Simulation summary

With optB88-vdW//r2SCAN+rVV10, we obtain for the reaction [CHO2]* + MoCl5 → Cl* + [CHO2]MoCl4 at a full inhibitor layer of HCOOH (bound by HCOOH + OH* → CHO2* + H2O; 4.1 per nm²), less one molecule per cell, on amorphous SiO2 with 4.1 OH per nm² (1.45 nm² cell) (remark: not checked against measurements; one patch of a glass that a learned potential made; the slab has a lower form) a ΔE_rxn (separated reactants → adsorbed products) of -0.59 eV. Calculations on the WOCl₄* + Si* → WOCl₃* + SiCl* step on the (110) surface of W with RPBE//rev-vdW-DF2 (remark: this method puts whole depositions too far uphill) yield a reaction energy E_rxn, non-interacting separate adsorbates of -1.07 eV. With HSE06-D3(BJ)//r2SCAN+rVV10, we obtain for the reaction C3H9OSi* + H2O → C3H10OSi + OH* at a full inhibitor layer of (dimethylamino)trimethylsilane (bound by SiMe3(NMe2) + H* → SiC3H9* + C2H7N; 2.8 per nm²) on Cu2O(100) with 5.6 bridging OH per nm² (a model of copper's native oxide) (1.43 nm² cell) (remark: r2SCAN+rVV10 missed its lab check on layers' densities and losses) a reaction energy between isolated reactants and isolated products of 0.54 eV. Calculations on the reaction O-H* + Hf(MeCp)2Me(OMe) → O-Hf(MeCp)2(OMe)* + CH4 (Hf(MeCp)2Me(OMe) = methoxo(methyl)bis(methylcyclopentadienyl)hafnium) at a full inhibitor layer of (dimethylamino)trimethylsilane (bound by SiMe3(NMe2) + H* → SiC3H9* + C2H7N; 2.5 per nm²), less one molecule per cell, on amorphous HfO2 with 6.7 OH per nm² (1.19 nm² cell) with HSE06-D3(BJ)//r2SCAN+rVV10 (remark: not checked against measurements; a spectator ligand has slipped on or left its metal; one patch of a glass that a learned potential made; the separated products may be too high) yield a reaction energy between isolated reactants and isolated products of -1.26 eV. With ωB97M-V//r2SCAN+rVV10, we obtain for the ligand transfer F* + TiCl4 → Cl* + TiFCl3, which hands Cl to a top Al atom (originally bonded to 3 O and 3 F) on fluorinated (0001)-oriented alpha-phase Al₂O₃, fluorine areal density 15.3×10¹⁴ cm⁻² (1.37 nm² surface cell) (remark: not checked against measurements; a surface atom is also pulled from its site) a reaction energy from the separated reactants to the adsorbed products, before desorption of 1.32 eV. With r2SCAN+rVV10//rev-vdW-DF2, we obtain for the reaction CH3C(CH2)NH2* → CH3C(CH)NH2* + H* on Rh(111) (remark: not checked against measurements; the slab's lower magnetic state isn't used) a reaction energy E_rxn, non-interacting separate adsorbates of -0.32 eV. With optB88-vdW//rev-vdW-DF2, we obtain for CH₃CH(C)OH* → CH₃CHC* + OH* on Co(0001) (remark: not checked against measurements) a reaction energy E_rxn, non-interacting separate adsorbates of -0.74 eV. Calculations on the elementary step *Al(N(CH₃)₂)2Cl → *Al(N(CH₃)₂)Cl + *N(CH₃)₂ over the Al–Ir-terminated IrAl (110) facet with RPBE//rev-vdW-DF2 (remark: this method puts whole depositions too far uphill) yield a reaction energy E_rxn, non-interacting separate adsorbates of 0.08 eV. Calculations on the formation of Al(N(CH₃)₂)3F* and RuF₄* from Al(N(CH₃)₂)3* and RuF₅* on the Al termination of RuAl(100) with RPBE//rev-vdW-DF2 (remark: this method puts whole depositions too far uphill) yield a reaction energy E_rxn, non-interacting separate adsorbates of -1.75 eV. Calculations on the bond-breaking step that turns adsorbed AlH₂ into adsorbed AlH plus hydrogen adatom on Al/Ni-terminated NiAl(110) with optB88-vdW//rev-vdW-DF2 (remark: this method puts whole depositions too far uphill) yield a reaction energy E_rxn, non-interacting separate adsorbates of -0.07 eV. With r2SCAN+rVV10//rev-vdW-DF2, we obtain for the reaction Al(CH3CH(CH2)CH3)3* → Al(CH3CH(CH2)CH3)2* + CH3CH(CH2)CH3* on Al-terminated θ-CuAl2(001) (remark: this method puts whole depositions too far uphill) a reaction energy E_rxn, non-interacting separate adsorbates of -0.08 eV. With HSE06-D3(BJ)//r2SCAN+rVV10 with a ωB97M-V cluster correction, we obtain for the reaction O-H* + MoF6 → O-MoF5* + HF on 4H-SiC(0001), with one OH on each top Si atom (0.98 nm² cell) (remark: not checked against measurements; on the hexagonally stacked one of this polytype's two terraces) a ΔE_rxn (separated reactants → adsorbed products) of -0.42 eV, a reaction energy between isolated reactants and isolated products of -0.02 eV and an energy required to desorb the gaseous product of 0.40 eV. With rev-vdW-DF2, we obtain for the bond-breaking step that turns adsorbed AlH₃ into adsorbed AlH₂ plus hydrogen adatom on Al/Sc-terminated Al₃Sc(111) (remark: this method puts whole depositions too far uphill) a reaction energy E_rxn, non-interacting separate adsorbates of -0.38 eV. Calculations on the reaction Ru(cymene)* + O* → Ru* + cyclo[C(CH(CH3)2)CHCHC(CH3)(O)CHCH]* on Ru(10-15) (cymene: p-cymene) with r2SCAN+rVV10//rev-vdW-DF2 (remark: this method puts whole depositions too far uphill) yield a reaction energy E_rxn, non-interacting separate adsorbates of 1.70 eV. With r2SCAN+rVV10, we obtain for the reaction Hf(NMe2)4 → C8H23HfN4* + H* (by C-H scission; Hf(NMe2)4 = tetrakis(dimethylamido)hafnium) at a full inhibitor layer of HCOOH (bound by HCOOH → CHO2* + ½ H2; 6.7 per nm²) on clean (111) surface of copper (1.48 nm² supercell) (remark: not checked against measurements; the inhibitors move aside, over an unknown barrier) a ΔE_rxn (separated reactants → adsorbed products) of -1.21 eV. With rev-vdW-DF2//r2SCAN+rVV10, we obtain for the reaction MoO2Cl2 → MoO2Cl* + Cl* at a full inhibitor layer of (dimethylamino)trimethylsilane (bound by SiMe3(NMe2) → SiC5H14N* + ½ H2; 1.8 per nm²), less one molecule per cell, on bare Pt(111) (1.67 nm² cell) (remark: not checked against measurements) a ΔE_rxn (separated reactants → adsorbed products) of -1.74 eV.